[SevenNet-l3i5 (machine-learned potential)] Zn₂RbBO₃Br₂ in R32: Hill-averaged shear modulus G_H = 11.06 GPa, Hill Young's modulus E_H = 29.17 GPa, elastic tensor component C11 = 74.63 GPa, elastic tensor component C12 = 31.07 GPa, elastic tensor component C13 = 14.98 GPa, elastic tensor component C33 = 21.96 GPa
[PET-OMat-S (machine-learned potential)] CoAu₂Ba₂O₂Se₂ in I4/mmm: Hill-averaged shear modulus G_H = 25.50 GPa, Hill Young's modulus E_H = 67.77 GPa, elastic tensor component C11 = 112.6 GPa, elastic tensor component C12 = 67.36 GPa, elastic tensor component C13 = 53.91 GPa, elastic tensor component C33 = 63.00 GPa
[PET-OMAD-S+D3(BJ) (machine-learned potential)] CsRb2Au3P2 in R-3m: Hill-averaged shear modulus G_H = 12.56 GPa, Hill Young's modulus E_H = 33.25 GPa, elastic tensor component C11 = 45.53 GPa, elastic tensor component C12 = 16.07 GPa, elastic tensor component C13 = 26.12 GPa, elastic tensor component C33 = 65.26 GPa
[PET-OMAD-S (machine-learned potential)] ordered Ge₀.₅Si₀.₅S₂ in I4̄: Hill-averaged shear modulus G_H = 18.42 GPa, Hill Young's modulus E_H = 44.94 GPa, elastic tensor component C11 = 51.11 GPa, elastic tensor component C12 = 4.65 GPa, elastic tensor component C13 = 22.06 GPa, elastic tensor component C33 = 41.82 GPa
[PET-OMat-S (machine-learned potential)] SnAgAu₂ in P4/mmm: Hill-averaged shear modulus G_H = 16.23 GPa, Hill Young's modulus E_H = 45.89 GPa, elastic tensor component C11 = 91.43 GPa, elastic tensor component C12 = 83.17 GPa, elastic tensor component C13 = 80.91 GPa, elastic tensor component C33 = 144.5 GPa
[MACE-MPA-0 (machine-learned potential)] Al₃BNP₃ in Cm: Hill-averaged shear modulus G_H = 40.10 GPa, Hill Young's modulus E_H = 103.9 GPa, polycrystalline Poisson's ratio ν (Hill average) = 0.296, v_L (polycrystal) = 7.281 km s⁻¹, shear sound speed (polycrystalline) = 3.922 km s⁻¹, Debye characteristic temperature from elastic data = 519.3 K
[EAM (force field)] Al₅Ag₃ in Pmm2: Hill-averaged shear modulus G_H = 28.67 GPa, Hill Young's modulus E_H = 78.69 GPa, polycrystalline Poisson's ratio ν (Hill average) = 0.372, v_L (polycrystal) = 4.968 km s⁻¹, shear sound speed (polycrystalline) = 2.242 km s⁻¹, Debye characteristic temperature from elastic data = 294.6 K
[PET-OMat-S (machine-learned potential)] BaCaAsBr in R-3m: Hill-averaged shear modulus G_H = 8.58 GPa, Hill Young's modulus E_H = 21.60 GPa, elastic tensor component C11 = 44.73 GPa, elastic tensor component C12 = 23.21 GPa, elastic tensor component C13 = 12.89 GPa, elastic tensor component C33 = 8.91 GPa
[PBEsol] In5P3As2 in R3m: Hill-averaged shear modulus G_H = 29.61 GPa, Hill Young's modulus E_H = 76.58 GPa, elastic tensor component C11 = 107.6 GPa, elastic tensor component C12 = 42.29 GPa, elastic tensor component C13 = 35.27 GPa, elastic tensor component C33 = 115.0 GPa
[PET-OMAD-S+D3(BJ) (machine-learned potential)] ordered K₀.₅Na₀.₅CuSe in P3̄m1: Hill-averaged shear modulus G_H = 29.19 GPa, Hill Young's modulus E_H = 72.63 GPa, elastic tensor component C11 = 134.3 GPa, elastic tensor component C12 = 53.24 GPa, elastic tensor component C13 = 22.10 GPa, elastic tensor component C33 = 43.07 GPa
[rigid-ion Morse (force field)] ordered CaSi₀.₅Ge₀.₅O₃ in Fm3̄m: Hill-averaged shear modulus G_H = 114.9 GPa, Hill Young's modulus E_H = 294.5 GPa, elastic tensor component C11 = 305.3 GPa, elastic tensor component C12 = 183.9 GPa, elastic tensor component C44 = 176.0 GPa, polycrystalline Poisson's ratio ν (Hill average) = 0.281
[r2SCAN] scheelite-type MoBaO₄: Hill-averaged shear modulus G_H = 25.90 GPa, Hill Young's modulus E_H = 68.44 GPa, elastic tensor component C11 = 98.05 GPa, elastic tensor component C12 = 57.02 GPa, elastic tensor component C13 = 45.39 GPa, elastic tensor component C33 = 86.79 GPa
[SevenNet-0 (machine-learned potential)] AuSrF₅ in P1̄: Hill-averaged shear modulus G_H = 11.36 GPa, Hill Young's modulus E_H = 28.47 GPa, polycrystalline Poisson's ratio ν (Hill average) = 0.253, v_L (polycrystal) = 2.700 km s⁻¹, shear sound speed (polycrystalline) = 1.552 km s⁻¹, Debye characteristic temperature from elastic data = 192.0 K
[PBEsol] CdHe₂SnF₆ in Fm3̄m: Hill-averaged shear modulus G_H = 23.67 GPa, Hill Young's modulus E_H = 64.08 GPa, elastic tensor component C11 = 166.0 GPa, elastic tensor component C12 = 26.39 GPa, elastic tensor component C44 = 9.10 GPa
[PBEsol] La₂C₂N₄ClF in Pm: Hill-averaged shear modulus G_H = 34.37 GPa, Hill Young's modulus E_H = 90.13 GPa, highest phonon frequency at q = 0 for the cell used in the calculation = 2059 cm-1, polycrystalline Poisson's ratio ν (Hill average) = 0.311, v_L (polycrystal) = 5.220 km s⁻¹, shear sound speed (polycrystalline) = 2.733 km s⁻¹
[PBEsol] PdLiNaF₆ in P312: Hill-averaged shear modulus G_H = 16.68 GPa, Hill Young's modulus E_H = 42.70 GPa, elastic tensor component C11 = 64.24 GPa, elastic tensor component C12 = 25.21 GPa, elastic tensor component C13 = 21.05 GPa
[PBEsol] Cu2CdSnSe3S in Cm: Hill-averaged shear modulus G_H = 22.40 GPa, Hill Young's modulus E_H = 60.31 GPa, highest phonon frequency at q = 0 for the cell used in the calculation = 305.0 cm-1, mixing energy relative to Cu₂CdSnSe₄ and Cu₂CdSnS₄ in the I4̄2m structure = 1.558 meV/atom, polycrystalline Poisson's ratio ν (Hill average) = 0.346, v_L (polycrystal) = 4.114 km s⁻¹
[PET-MAD-S 1.6 (machine-learned potential)] BaMgTe2 in R-3m: Hill-averaged shear modulus G_H = 19.89 GPa, Hill Young's modulus E_H = 51.36 GPa, elastic tensor component C11 = 63.08 GPa, elastic tensor component C12 = 30.97 GPa, elastic tensor component C13 = 27.67 GPa, elastic tensor component C33 = 70.48 GPa
[SevenNet-l3i5 (machine-learned potential)] PbZr₃O₈ in C222: Hill-averaged shear modulus G_H = 31.22 GPa, Hill Young's modulus E_H = 87.72 GPa, highest phonon frequency at q = 0 for the cell used in the calculation = 740.6 cm-1, mixing energy relative to PbO₂ and ZrO₂ in the I41/amd structure = 16.43 meV/atom, polycrystalline Poisson's ratio ν (Hill average) = 0.405, v_L (polycrystal) = 5.942 km s⁻¹
[PET-OMAD-S (machine-learned potential)] Zr2Ti2AsSb in I4mm: Hill-averaged shear modulus G_H = 48.58 GPa, Hill Young's modulus E_H = 128.4 GPa, elastic tensor component C11 = 154.2 GPa, elastic tensor component C12 = 113.4 GPa, elastic tensor component C13 = 85.35 GPa, elastic tensor component C33 = 203.2 GPa
[PET-OMAD-S (machine-learned potential)] RuCuAl4 in P3m1: Hill-averaged shear modulus G_H = 42.71 GPa, Hill Young's modulus E_H = 113.2 GPa, elastic tensor component C11 = 181.0 GPa, elastic tensor component C12 = 81.20 GPa, elastic tensor component C13 = 75.04 GPa, elastic tensor component C33 = 148.9 GPa
[PBEsol] HgRb₂SiSe₄ in I4̄2m: Hill-averaged shear modulus G_H = 9.93 GPa, Hill Young's modulus E_H = 25.95 GPa, elastic tensor component C11 = 37.51 GPa, elastic tensor component C12 = 12.90 GPa, elastic tensor component C13 = 8.85 GPa
[PET-OMat-S (machine-learned potential)] NiPdIn4 in P4/mmm: Hill-averaged shear modulus G_H = 26.27 GPa, Hill Young's modulus E_H = 70.38 GPa, elastic tensor component C11 = 107.8 GPa, elastic tensor component C12 = 55.37 GPa, elastic tensor component C13 = 56.22 GPa, elastic tensor component C33 = 106.7 GPa
[PET-MAD-S 1.6 (machine-learned potential)] SnPb₃S₂Se₂ in Cmmm: Hill-averaged shear modulus G_H = 25.35 GPa, Hill Young's modulus E_H = 65.35 GPa, polycrystalline Poisson's ratio ν (Hill average) = 0.289, v_L (polycrystal) = 3.441 km s⁻¹, shear sound speed (polycrystalline) = 1.874 km s⁻¹, Debye characteristic temperature from elastic data = 205.7 K